Formula	Space group	Functional	Remark	Result
trigonal rubidium lanthanum tin bromide RbLaSnBr₆	P312, No. 149	vdW-DF2	doubtful	mh* (harmonic average over directions) 3.643 m0
tetragonal tin silicide SnSi₁₁	P-4m2, No. 115	TASK	-	mh* (harmonic average over directions) 0.213 m0
monoclinic ordered Rb₀.₅Na₀.₅SbS₂	C2, No. 5	r2SCAN	-	mh* (harmonic average over directions) 0.861 m0
CdHgZn5Te7	R3m	r2SCAN	-	mh* (harmonic average over directions) 0.265 m0
orthorhombic ordered BaLaCuS₂Te₀.₅Se₀.₅	Amm2, No. 38	PBEsol	doubtful	mh* (harmonic average over directions) 0.656 m0
cubic distrontium germanide	Fm-3m, No. 225	AM05	-	mh* (harmonic average over directions) 0.547 m0; Hill-averaged shear modulus GH 16.19 GPa; Young's modulus (Voigt–Reuss–Hill average) 41.02 GPa; C11 66.80 GPa; C12 10.63 GPa
tetragonal ordered Cd₀.₂₅Hg₀.₅Mg₀.₂₅Te	I-4, No. 82	r2SCAN+D3(BJ)-ATM	-	mh* (harmonic average over directions) 0.183 m0
BAl3P2As2	Pmm2	SCAN+rVV10	-	mh* (harmonic average over directions) 0.318 m0
trigonal Ge₂SnS₃Se₃	P3m1, No. 156	HLE17	doubtful: the gap is so narrow that the bands may be inverted	mh* (harmonic average over directions) 0.560 m0
trigonal ordered Mg₀.₅Zn₀.₅S₀.₈₇₅Se₀.₁₂₅	P3m1, No. 156	r2SCAN	-	mh* (harmonic average over directions) 0.703 m0
cubic lanthanum palladium antimonide LaPdSb	F-43m, No. 216	MVS	-	mh* (harmonic average over directions) 0.181 m0
VAsO5	P4/nmm	rVV10	-	mh* (harmonic average over directions) 1.726 m0; Hill-averaged shear modulus GH 38.65 GPa; Young's modulus (Voigt–Reuss–Hill average) 97.34 GPa; C11 220.4 GPa; C12 70.68 GPa
monoclinic calcium pyroniobate	C2/m, No. 12	LDA	doubtful	mh* (harmonic average over directions) 1.727 m0
rhombohedral cadmium magnesium sulfide Cd₆MgS₇	R3m, No. 160	rev-vdW-DF2	-	mh* (harmonic average over directions) 0.350 m0
Cs3RbAs4H4	P1	r2SCAN	-	mh* (harmonic average over directions) 0.581 m0; maximum zone-centre vibrational frequency of the computational cell 2036 cm⁻¹; enthalpy of mixing ΔH_mix from the C2/m end members CsAsH and RbAsH 3.404 meV atom⁻¹
In2Al3As5	Imm2	r2SCAN	-	mh* (harmonic average over directions) 0.210 m0
monoclinic ordered Ba₁.₅Sr₀.₅SnTe₃	Cm, No. 8	r2SCAN	doubtful	mh* (harmonic average over directions) 0.547 m0
rhombohedral ordered MgIn₁.₅Ga₀.₅O₄	R-3m, No. 166	r2SCAN+D4	-	mh* (harmonic average over directions) 1.359 m0
orthorhombic Mg₃Se₂Te	Imm2, No. 44	AM05	-	mh* (harmonic average over directions) 0.740 m0; Hill-averaged shear modulus GH 14.52 GPa; Young's modulus (Voigt–Reuss–Hill average) 39.06 GPa; Hill-averaged Poisson ratio 0.345; polycrystalline longitudinal elastic wave velocity vl 4.209 km/s
orthorhombic zinc cadmium indium sulfide Zn₃Cd₂In₂S₈	F222, No. 22	PBEsol	-	mh* (harmonic average over directions) 0.458 m0; Hill-averaged shear modulus GH 22.22 GPa; Young's modulus (Voigt–Reuss–Hill average) 58.43 GPa; maximum zone-centre vibrational frequency of the computational cell 326.8 cm⁻¹; enthalpy of mixing ΔH_mix from the I-4m2 end members Zn₅In₂S₈ and Cd₅In₂S₈ 6.264 meV atom⁻¹; Hill-averaged Poisson ratio 0.315
rhombohedral PbSc₂GeO₆	R3, No. 146	r2SCAN	-	mh* (harmonic average over directions) 2.590 m0
tetragonal ordered Ba₀.₇₅Ca₀.₂₅Te	P4/mmm, No. 123	r2SCAN+D3(BJ)	-	mh* (harmonic average over directions) 0.428 m0
Cd4Be2STe5	P3m1	PBEsol	-	mh* (harmonic average over directions) 0.224 m0
Y2Se3	C2/m	PBEsol	-	mh* (harmonic average over directions) 0.460 m0; Hill-averaged shear modulus GH 28.82 GPa; Young's modulus (Voigt–Reuss–Hill average) 70.97 GPa; Hill-averaged Poisson ratio 0.231; polycrystalline longitudinal elastic wave velocity vl 4.075 km/s